First-principles data

Sr2TiNbO6 (P4/mmm, No. 123) ((100) biaxial strain, ε = +1.6%) was studied in CHGNet 0.3.0 (machine-learned potential), where its volume equals 13.3 Å³ per atom.
An ultrathin sheet of CrMoO6 (biaxially strained in plane by +1%) was studied in rSCAN, where its m_h* (harmonic average over directions) equals 1.274 m0.
TiMoAlC (P-3m1, No. 164) ((0001) biaxial strain, ε = +3%) was studied in PET-OMat-S (machine-learned potential), where its lowest zone-centre optic mode frequency (negative when imaginary) equals 87.78 cm^-1.
Within PBE, Rh2P (Fm-3m, No. 225) is found to have an E_form of -0.77 eV atom⁻¹.
Within LDA, an ultrathin sheet of Cu2WS4 is found to have an electron affinity of 4.26 eV.
TiTa2NbCo8 (P3m1, No. 156) was studied in PBEsol, where its lattice parameter a equals 4.686 Å, its unit-cell parameter c equals 7.615 Å, its density ρ equals 11.17 g/cm³ and its mean nearest-neighbour distance equals 2.455 Å.
cubic perovskite YAlO3 (Pm-3m, No. 221) (under 10 GPa) was studied in PBEsol, where its calculated band gap E_g equals 2.88 eV.
Within PBE, PbGeSSe (P4/mmm, No. 123) is found to have a density ρ of 6.370 g/cm³, a mean nearest-neighbour distance of 2.911 Å, a lattice parameter a of 4.183 Å, a unit-cell parameter c of 5.822 Å and a mean distance between the germanium site and the 6 closest atoms of 2.942 Å.